First-principles data

## amorphous InGaZnO4 (cooled at 270 K/ps), O atom (neighbours Ga at 1.87 Å (which has 4 O), In at 2.15 Å (4 O), In at 2.15 Å (5 O); 2.56 Å from the defect) at an O vacancy holding two H (charge 0; as two H on metals; the missing O was bonded to 2 In, 1 Ga and 1 Zn; nearest metals Ga at 1.8 Å, In at 2.2 Å, In at 2.3 Å, Zn at 2.3 Å and In at 3.6 Å)
HSE06 ΔSCF on r²SCAN geometries results
remark: not checked against measurements; a learned potential made the glass
O 1s core-level binding energy shift relative to the O average in the defect-free film: 0.50 eV

## low quartz (silica), hydrogen interstitial, charge -1, atom: O with 2 Si at 1.58 to 1.75 Å, 3.3 Å from the defect
PBEsol ΔSCF on r²SCAN geometries results
remark: such values missed their lab check
O 1s XPS chemical shift relative to the defect-free host: -2.37 eV